DFT results

PtAl (P213), free-standing wire, 0.87 nm across and running along [100],, 20 atoms/cell, cell formula Al10Pt10 by r2SCAN -> density of states at the Fermi level 0.280 states/(eV atom)
WSi2 (I4/mmm), free-standing 1.95 nm thick (001) film, 15 atomic layers, both faces Si-terminated and cut 1.29 Å above the next W layer by RPBE on rescaled r²SCAN geometries -> density of states at the Fermi level 0.214 states/(eV atom)
Ir (Fm-3m), freestanding 0.68-nm-thick (110)-oriented thin film, 5 ML thick by PBEsol + non-self-consistent spin-orbit coupling on rescaled r²SCAN geometries (remark: functionals differ widely on its moments) -> density of states at the Fermi level 1.71 states/(eV atom)
NiSi2 (Fm-3m), free-standing wire, 1.21 nm across and running along [100],, 48 atoms/cell, cell formula Ni16Si32 by RPBE on rescaled r²SCAN geometries -> density of states at the Fermi level 0.451 states/(eV atom)
Ru (P63/mmc), randomly distributed substitutional P on Ru sites, concentration of 6.2 per 100 host sites by PBEsol -> density of states at the Fermi level 0.80 states/(eV atom)
RhSi (P213), free-standing wire, 0.64 nm across and running along [111],, 20 atoms/cell, cell formula Rh10Si10 by RPBE on rescaled r²SCAN geometries -> density of states at the Fermi level (broadened, with the Fermi level inside its gap) 0.187 states/(eV atom)
NiAl (Pm-3m), C atoms dispersed at random in the lattice interstices, c = 6.1/100 per lattice site, initialized at the position found in a DFT site search by PBEsol (remark: the interstitials may not be on their most stable site; many interstitials left their starting site; a cell changed shape, which a film might not allow; not fully relaxed) -> density of states at the Fermi level 0.37 states/(eV atom)
Cu (Fm-3m), randomly distributed substitutional Ru on Cu sites, concentration of 2.9 per 100 host sites by PBEsol -> density of states at the Fermi level 0.33 states/(eV atom)